DFT results

At the hybrid DFT (HSE06) level, AgCuIn10S16 [No. 115] shows a calculated E_gap of 0.9 eV.
According to hybrid DFT (HSE06), CsTlPbS2 [No. 12] has a calculated E_gap of 1.8 eV.
According to r2SCAN+rVV10, RbSmCdSe3 [No. 63] (remark: 4f levels left out) has a calculated E_gap of 2.5 eV.
According to GW (G₀W₀@r2SCAN), AlVO3 [No. 2] has a calculated E_gap of 1.6 eV.
At the hybrid DFT (HSE06) level, (H3O)In(HPO3)2 [P63mc] shows a calculated E_gap of 5.9 eV.
According to hybrid DFT (HSE06), RbCu2MoBr8 [P-1] has a calculated E_gap of 1.3 eV.
According to hybrid DFT (HSE06), NaSF5 [No. 62] has a calculated E_gap of 7.0 eV.
According to hybrid DFT (HSE06), barium sulfite [No. 6] has a calculated E_gap of 6.0 eV.
At the hybrid DFT (HSE06) level, Ba2Pt3RuO12 [R-3m] shows a calculated E_gap of 0.0 eV.
According to DFT (r2SCAN), La2Pt2Sb [No. 127] has a calculated E_gap of 0.0 eV.
At the DFT (r2SCAN) level, SrCaB12 [Fm-3m] shows a calculated E_gap of 0.0 eV.
At the hybrid DFT (HSE06) level, Ba4AsPBr2 [No. 10] shows a calculated E_gap of 1.8 eV.